Simulation summary

crystal & symmetry & case & theory & remark & result \\
\hline
bilayer of H-MoSeTe (Se-Mo-Te from the bottom) on H-MoSeTe (Te-Mo-Se from the bottom) sliding from AbA BaB to AbA CbC stacking & - & registry given bottom first, anions in caps & r²SCAN+rVV10 & not checked against measurements & lattice constant (fixed at the lone layer's) 3.418 Å; magnitude of the electrostatic potential step across a lone H-MoSeTe layer on this lattice 0.788 V; interlayer binding energy (in AbA BaB stacking) 21.66 meV/Å²; sliding barrier (out of AbA BaB stacking) 20.50 meV per unit cell; sliding barrier per area (out of AbA BaB stacking) 2.026 meV/Å²; sliding barrier (out of AbA CbC stacking) 10.80 meV per unit cell \\
w-aluminium nitride & - & complex of zirconium at the aluminum position and yttrium at the aluminum position, charge 0, spin 1/2, about Cs symmetry, nucleus: N with 2 Al at 1.82 Å, 1 Zr at 2.14 Å and 1 Y at 2.17 Å, 2.14 Å from the atom with the most spin & HSE06 & - & net p spin on the atom (in its PAW sphere) 0.009 electrons \\
oxygen-vacancy–sulfur complex near the interface of an amorphous HfO$_2$ film on amorphous In$_2$O$_3$ & - & distance from interface 1 into the amorphous HfO$_2$: 2.0 Å & HSE06 & one site in one model; shallow levels aren't counted; includes a wider rearrangement of the stack; a more oxidized form may be more stable & stable charge with the Fermi level at the VBM of amorphous In2O3 6 e \\
c-boron nitride & - & complex of a vacancy on the boron sublattice and silicon at the boron position, global-minimum configuration found for each charge state & HSE06 & not checked against measurements & transition level above valence band (-1/-2) 2.98 eV; pressure coefficient of the transition level's height above the valence band (-1/-2) 6 meV/GPa; pressure coefficient of the transition level's depth below the conduction band (-1/-2) -3 meV/GPa \\
4H-carborundum & - & complex of titanium at the silicon position and magnesium at the silicon position, 4H polytype, charge -2, C1 symmetry, atom: the defect's Mg, with 4 C as neighbours & r²SCAN & - & single-atom (Einstein) wavenumber (stiffest axis, with all other atoms held) 411 cm-1; single-atom (Einstein) wavenumber (middle axis, with all other atoms held) 402 cm-1; single-atom (Einstein) wavenumber (softest axis, with all other atoms held) 387 cm-1 \\
reaction of adsorbed cyclo[C(CH$_2$CH)CHCHCHCH] with adsorbed O to adsorbed cyclo[C(CH$_2$C)CHCHCHCH] and OH on Ir(100) & - & - & harmonic transition-state theory on RPBE//rev-vdW-DF2 & a lower minimum lies just before the saddle & log10 of the forward rate constant in s⁻¹ (200 °C, per site at unit coverages) 8.2; log10 of the forward rate constant in s⁻¹ (300 °C, per site at unit coverages) 9.0; log10 of the forward rate constant in s⁻¹ (400 °C, per site at unit coverages) 9.6 \\
dimerized (100) surface of Si$_{0.5}$Ge$_{0.5}$ with (2×1) periodicity and one hydrogen atom adsorbed on each dimer atom & - & Cl atom (in Cl3In; bonded to In; one of 2 alike) of reacted InCl3 (inserted into a surface Ge-Si bond), at a coverage of 0.82/nm² & r²SCAN on r²SCAN+rVV10 geometries & one random arrangement of the alloy; other products may be lower & Bader charge of Cl (ground state) -0.60 e; Bader charge of Cl (with the core hole, counting its charge) 0.09 e; adsorbate's gain of Bader electrons with the core hole (which overstates the charge transfer) 0.33 \\
cubic Y2O3 & Ia-3 & Ca on Y's site next to Ge on Y's site, charge +2, spin 1, on the Y site with 6 O at a mean 2.28 Å and the Y site with 6 O at a mean 2.28 Å, about C1 symmetry, nucleus: Ge with 4 O at 1.78 to 1.80 Å, part of the defect, 2.91 Å from the atom with the most spin & DD-PBE0 on HSE06 geometries & - & quadrupole coupling eQVzz/h of ⁷³Ge 12.9 MHz; net spin on the atom (in its Voronoi cell) -0.007 electrons \\
α-quartz silicon(IV) oxide & - & complex of a copper interstitial defect and hafnium at the silicon position, charge +2, spin 1/2, about C1 symmetry, nucleus: Si with 4 O at 1.57 to 1.68 Å, 2.77 Å from the atom with the most spin & r²SCAN on HSE06 geometries & the isotropic part lacks core polarization & isotropic ²⁹Si hyperfine coupling a 4.42 MHz; axial ²⁹Si hyperfine coupling b (A∥ = a + 2b) -0.46 MHz \\
reaction SiH4* + Cl* → SiH3* + HCl* on Ru/Si-terminated CsCl-type RuSi(110) precovered with 7.2 Cl per nm² & - & 0.97 nm² surface supercell & harmonic transition-state theory on RPBE//rev-vdW-DF2 & an adsorbed state may be short-lived; the surface itself rearranges; the layer rearranges into a higher form than its reference, and a lower one may exist & log10 of the backward rate constant in s⁻¹ (300 °C, per site at unit coverages) 3.6 \\
otherwise clean InAs(001)-β2(2×4) surface & - & reaction PH3(g) + Cl* → PH2* + HCl(g) (exchange with a surface group; the molecule's H atom bonds to the surface group's Cl atom, and the rest of the molecule stays on the surface) at a surface In atom at the trench's edge, H bonded to a neighbouring As, A = 2.96 nm² per cell & r²SCAN+rVV10 & not checked against measurements; the saddle may be that of another motion & activation barrier (from the adsorbed state) 1.33 eV; transition-state energy (relative to the separated reactants) 0.50 eV; reverse barrier (from the adsorbed products) 0.00 eV; overall barrier (largest rise from any state to a later one, desorption included) 1.94 eV \\
amorphous In-Ga-Zn-O (In:Ga:Zn = 3:2:1) & - & O atom (bonded to 2 In and 1 Ga; 3.08 Å from the defect) at interstitial H (charge +1; as a hydroxyl; nearest metals Ga at 2.5 Å, In at 2.6 Å, In at 2.7 Å, In at 2.8 Å and In at 2.8 Å) & LAK on r²SCAN geometries & such values missed their lab check; a learned potential made the glass & quadrupole coupling C_Q of ¹⁷O 4.27 MHz \\
alpha-calcium difluoride & - & complex of sodium at the calcium position and lanthanum at the calcium position, q = 0 & r²SCAN & - & Bader charge of F (mean over 2 atoms 1.4 Å from the defect's centre) -0.82 e; Bader charge of F (mean over 3 atoms 3.0 Å from the defect's centre) -0.84 e; Bader charge of F (mean over 5 atoms 3.1 Å from the defect's centre) -0.83 e; Bader charge of F (mean over 2 atoms 4.1 Å from the defect's centre) -0.84 e; Bader charge of F (mean over 2 atoms 4.2 Å from the defect's centre) -0.84 e \\
amorphous In-Ga-Zn-O (In:Ga:Zn = 1:3:2) & - & O atom (bonded to 1 In, 2 Ga and 1 Zn; 3.05 Å from the defect) at an O vacancy (charge 0; the missing O was bonded to 1 In and 2 Zn; nearest metals Zn at 1.8 Å, In at 1.8 Å, Zn at 1.8 Å, In at 3.4 Å and In at 3.4 Å) & LAK on r²SCAN geometries & such values missed their lab check; a learned potential made the glass & quadrupole coupling C_Q of ¹⁷O -0.96 MHz \\
Au substituting for Cu at the Σ5 (210)[001] symmetric tilt grain boundary in fcc Cu & - & one Au atom per 0.14 nm² of boundary, pulled along its normal at 0 K with the lateral lattice held, 30-site bicrystal 3.6 Å across at its narrowest with boundaries 12 Å apart, strain counted from the clean bicrystal's length, tension positive & r²SCAN & not fully relaxed & normal stress (at 21.75% strain) 12.7 GPa; normal stress (at 22.5% strain) 13.1 GPa; normal stress (at 24% strain) 13.5 GPa; normal stress (at 27% strain) 13.5 GPa \\
hydroxylated h-La$_2$O$_3$(0001) slab carrying 10.0 OH groups per nm² & - & band of the bend of OH bonded to two La (mixed with the bend of OH bonded to three La; the 3rd highest in wavenumber of 3 such; one mode per cell) at the reacting site before the step O-H* + HfCl4 → O-HfCl3* + HCl, 1.2 nm² supercell & r²SCAN+rVV10 & not checked against measurements; one of several forms of this termination & infrared intensity (per cell, field normal to the surface) 9.7 km/mol \\
monoclinic HfO2 & P21/c & interstitial H next to interstitial O, net spin 1 μB at charge -2 and 0 μB at charge -3, in a metastable form at charge -2 & r²SCAN & one charge is never the lowest (negative U); the pair isn't bound at some charges; the host also self-traps holes; such energies were too low in their lab check & vertical emission energy if radiative (hole capture at charge -3) 0.74 eV; vertical photoionization energy (hole release from charge -2) 4.00 eV \\
CuBr(110) & - & reaction Cu* + Br* + PMe3(g) → Cu vacancy + CuBr(PMe3)(g) at a top Cu atom (originally bonded to 3 Br), 1.78 nm² cell & HSE06-D3(BJ)//r²SCAN+rVV10 & not checked against measurements; the whole slab distorted, so it may not be the real surface & overall reaction energy per atom removed 0.84 eV \\
Cr:Hf$_{0.5}$Zr$_{0.5}$O$_2$ in the antipolar Pbca phase, 18.8 cation% Cr, with compensating V_O on 4.69% of O sites & - & zero stress, one Hf$_{13}$Zr$_{13}$Cr$_6$O$_{61}$ special quasirandom structure (SQS) & LDA & not checked against measurements & shortest edge of the pseudocubic cell 4.932 Å; middle edge of the pseudocubic cell 4.989 Å; longest edge of the pseudocubic cell 5.125 Å \\
non-crystalline GeSe$_2$ & - & one Kr atom, guest in the most stable position of one cell, its centre 3.33 Å from the nearest atom of the empty glass, nearest guest–host pair Kr–Se at 3.52 Å & r²SCAN on r²SCAN+rVV10 geometries & not checked against measurements; a learned potential made the glass & solution energy (from the free gas, negative if bound) 0.11 eV \\
cubic indium monophosphide & No. 216 & beryllium at the indium position, charge -1, Td symmetry, local vibrational mode: the highest of 2, 3-fold degenerate & PBEsol at r²SCAN's lattice & - & harmonic wavenumber (64-site cell, one k-point) 464 cm-1 \\
perovskite SrZrO3 with 2 Gd for Sr and 1 Sr vacancy in 8 formula units & - & lowest arrangement found, stress-free, space group Pm, pseudocubic axes a ≤ b ≤ c & LDA & not checked against measurements; includes local shifts around the defects & mean polar displacement of Zr along a 0.039 Å; mean polar displacement of Zr along b 0.000 Å; mean polar displacement of Zr along c 0.040 Å; ionic polarization from formal charges 13.2 μC/cm² \\
the reaction MoCl4* + SiCl3* → MoCl3* + SiCl4* on Si-terminated Mo5Si3(110) & - & - & harmonic transition-state theory on r²SCAN+rVV10//rev-vdW-DF2 & the same calculation in rev-vdW-DF2 missed its lab check on barriers; a bond is so stretched that an adsorbate may be little more than its pieces; close to its periodic image, so may depend on the cell's size; the barrier may be far too high, as the path may not begin at the reactant's lowest pose; the path's real top is probably higher; only an estimate, as no saddle converged & log10 of the forward rate constant in s⁻¹ (200 °C, per site at unit coverages) -8.9; log10 of the forward rate constant in s⁻¹ (300 °C, per site at unit coverages) -5.1; log10 of the forward rate constant in s⁻¹ (400 °C, per site at unit coverages) -2.4 \\
monoclinic (P21/c) Hf$_{0.5}$Zr$_{0.5}$O$_2$ with Gd on 6.25% and Si on 3.12% of cation sites and compensating vacancies on 1.56% of O sites & - & zero stress, one Zr$_{15}$Hf$_{14}$Gd$_2$SiO$_{63}$ special quasirandom structure (SQS) & GGA-PBEsol & - & mean static permittivity (at fixed strain) 19.0; lowest principal static permittivity (at fixed strain) 16.0; middle principal static permittivity (at fixed strain) 19.5; highest principal static permittivity (at fixed strain) 21.5 \\